crystal  system  theory  remark  surface energy (mean of both faces, relative to the crystal and free NH3 and H2O at 0 K) [J/m²]  energy with respect to the bulk monoclinic (P21/c) phase and isolated NH₃ and H₂O molecules at 0 K [meV per cation]  energy of the parent bulk crystal relative to the bulk monoclinic (P21/c) phase [meV per cation]  unsigned vacuum potential jump ΔV_vac between opposite faces [eV]
free-standing Hf₀.₅Zr₀.₅O₂ slab (parent phase: antipolar orthorhombic Pbca, orientation: (100), cation layers: 6)  indices on the 10.0×5.2×5.1 Å cell, Hf/Zr in alternate planes, per face and 27 Å² cell 1 × (3 O swapped for 2 N)  PBEsol on r²SCAN+rVV10 geometries  not checked against measurements  4.58  1305.9  40.9  1.23